| Formula | Symmetry | Theory | Result |
|---|---|---|---|
| TiVCl2F4 | P1 | r2SCAN+U | ρ 3.22 g/cc; formation energy with respect to competing phases 98 meV per atom |
| EuTiTaO6 | Cm, monoclinic | PBEsol with Hubbard-I f levels | DFT+Hubbard-I bandgap, when zero or bounded by a 4f state 3.3 eV |
| KMn2P2 | I4/mmm, tetragonal | hybrid DFT (HSE06) | V/N 21.5 A^3/atom |
| Ra2BaTeO6 | C2/m | DFT (r2SCAN) | ρ 7.66 g/cc; cohesive energy Ec 4.86 eV atom⁻¹ |